Simulation summary

| Formula | Symmetry | System | Method | Result | expt. |
|---|---|---|---|---|---|
| monoclinic Ag3AuCu2Sn2 | Pm, no. 6 | - | PW91 | DOS within ~0.2 eV of EF 0.277 states/eV per atom | - |
| half-Heusler NiMnSb | F-43m, no. 216 | - | DFT (r2SCAN) | DOS within ~0.2 eV of EF 0.285 states/eV per atom; avg. Fermi velocity vF 7.776 10⁵ m/s; spin polarization around the Fermi energy 56.14 %; largest single-site spin moment (m_max) 3.948 μ_B | ordered moment 3.85 μB (half-Heusler, for Mn, spin moment only, XMCD sum rules) |
| trigonal TaCo2Cu | P3m1, no. 156 | - | DFT (PBE) | DOS within ~0.2 eV of EF 0.969 states/eV per atom; avg. Fermi velocity vF 2.810 10⁵ m/s; spin polarization around the Fermi energy -47.01 %; largest single-site spin moment (m_max) 1.702 μ_B | - |
| TiPdTe4 | P-3m1 | on the lattice of HfPdTe4 | rev-vdW-DF2 | DOS within ~0.2 eV of EF 0.533 states/eV per atom; Drude plasma energy ħω_p averaged over directions 2.350 eV; unscreened plasma energy in the basal plane 2.597 eV; intraband plasma frequency ωp (E ∥ c) 1.755 eV; ρ0λ averaged over transport directions 34.17 10⁻¹⁶ Ω m²; basal-plane ρλ 27.74 10⁻¹⁶ Ω m² | - |